Computed values

| compound | space group | system | method | remark | result |
|---|---|---|---|---|---|
| intermetallic Mg3Pd4Al2 | P-3m1 | (10-10) face, 11.3 Å film | HSE03 | - | calculated energy gap 0.00 eV |
| yttrium zinc germanide YZn2Ge2 | Cmcm | (001) face, 6.0 Å film | HSE06 | doubtful: it includes the strain energy of another functional's geometry | specific surface energy 1.18 J m⁻² |